Computed values

| formula | space group | case | functional | remark | result |
|---|---|---|---|---|---|
| Gd<sub>2</sub>OSe<sub>2</sub> | Pnma, No. 62 | - | r2SCAN | - | rms vibrational amplitude of gadolinium along a single axis at T = 0 K 0.034 Å; rms vibrational amplitude of oxygen along a single axis at T = 0 K 0.055 Å; rms vibrational amplitude of selenium along a single axis at T = 0 K 0.042 Å |
| CaYAgSe3 | P21/m | at 300 K | r2SCAN | - | wavenumber below which vibrational modes carry 50% of the heat current 30 cm⁻¹; wavenumber below which vibrational modes carry 90% of the heat current 147 cm⁻¹ |
| Ge<sub>2</sub>P<sub>2</sub>S<sub>6</sub> | P2<sub>1</sub>/c, No. 14 | - | r2SCAN | without LO-TO splitting | highest phonon wavenumber at q = 0 (without LO–TO splitting) 587 cm⁻¹ |
| Ba<sub>3</sub>Si<sub>2</sub>B<sub>6</sub>O<sub>16</sub> | P-1, No. 2 | conduction-band electrons | r²SCAN + SOC | - | S (600 K, doping 1e+18 cm⁻³) -525 μV K⁻¹; S (600 K, doping 1e+19 cm⁻³) -328 μV K⁻¹; S (600 K, doping 1e+20 cm⁻³) -150 μV K⁻¹; S (600 K, doping 1e+21 cm⁻³) -52 μV K⁻¹ |
| BaW<sub>2</sub>TeO<sub>9</sub> | P2<sub>1</sub>, No. 4 | - | r2SCAN | - | maximum thickness-shear-mode (TSM) coupling coefficient k² 5.3 %; maximum effective transverse piezoelectric stress constant of a clamped thin film 0.59 C/m2; largest energy harvesting figure of merit e<sub>31</sub>,f²/ε 1.6 GPa |
| DyAuPb | F-43m, No. 216 | positive charge carriers (holes) | r²SCAN + SOC | The undoped crystal's own electrons and holes change the coefficient by 10 μV/K or more up to 10²⁰ per cm³ at 300 K, up to 10²⁰ at 600 K and up to 10²⁰ at 900 K, and the second set's often at heavier doping and lower temperature too. Those values, of which some even have their sign reversed, hang on the overlap, and on giving electrons and holes the same relaxation time. r2SCAN can close a real gap. In the DFT code and without spin-orbit coupling, HSE06 gives these bands no gap | S (600 K, doping 1e+18 cm⁻³) -50 μV K⁻¹; S (600 K, doping 1e+19 cm⁻³) -46 μV K⁻¹; S (600 K, doping 1e+20 cm⁻³) 0 μV K⁻¹; S (600 K, doping 1e+21 cm⁻³) 45 μV K⁻¹ |
| MgInGaSe<sub>4</sub> | I-4, No. 82 | - | r2SCAN | - | ordinary refractive index 2.390; refractive index for polarisation parallel to the c-axis 2.441 |
| DyBi<sub>2</sub>O<sub>4</sub>Br | P4/mmm, No. 123 | - | r2SCAN | - | rms vibrational amplitude of dysprosium along a single axis at T = 0 K 0.032 Å; rms vibrational amplitude of bismuth along a single axis at T = 0 K 0.030 Å; rms vibrational amplitude of oxygen along a single axis at T = 0 K 0.056 Å; rms vibrational amplitude of bromine along a single axis at T = 0 K 0.051 Å |
| Mg4CdSe5 | P3m1 | - | r2SCAN | signs depend on the cell's orientation | nonlinear optical coefficient d<sub>33</sub> -3.92 pm/V; nonlinear optical coefficient d<sub>22</sub> -2.75 pm/V; nonlinear optical coefficient d<sub>31</sub> 2.72 pm/V |
| ordered NiGe<sub>0.75</sub>Si<sub>0.25</sub> | P2<sub>1</sub>/m, No. 11 | - | r2SCAN | - | vibrational free energy at 50 K 38 meV per atom; vibrational free energy at 100 K 35 meV per atom; vibrational free energy at 200 K 21 meV per atom; vibrational free energy at 298 K -4 meV per atom; vibrational free energy at 600 K -121 meV per atom; vibrational free energy at 1000 K -336 meV per atom |
| 2H-LiNbS2 | P63/mmc | - | r2SCAN | - | strongest IR peak position 337 cm⁻¹; integrated IR intensity (strongest peak) 637 km/mol; total infrared intensity 1037 km/mol; highest polar longitudinal optical phonon frequency 458 cm⁻¹ |
| SrAlSiH | P3m1, No. 156 | - | r2SCAN | - | formation energy from the elements -0.5 eV atom⁻¹ |